crystal, case, theory, remark, reaction threshold energy from thermochemistry at 0 K [eV]
the gas-phase dissociative ionization e⁻ + Nb(SiMe3)Cl4 → Nb(SiMe3)Cl3 + Cl⁺ + 2 e⁻, -, ωB97M-V//ωB97X-D3(BJ), not checked against measurements, 16.27
gas-phase dissociative electron attachment e⁻ + Co(vtms)(CO)(NO) → Co(CO)(NO)⁻ + SiMe3(vinyl), vtms: vinyltrimethylsilane, ωB97M-V//ωB97X-D3(BJ), not checked against measurements; spin-contaminated, -0.05
the gas-phase dissociative ionization e⁻ + CoCp(CO)(py) → CoCp(py)⁺ + CO + 2 e⁻, py: pyridine, r2SCAN-D4//ωB97X-D3(BJ), not checked against measurements; a ground state's spin is unsure, 7.18
the gas-phase dissociative electron attachment e⁻ + SiMe3(hfac) → SiMe2(hfac)⁻ + CH3, hfac: hexafluoroacetylacetonato, B2GP-PLYP-D3(BJ)//ωB97X-D3(BJ), not checked against measurements, -0.22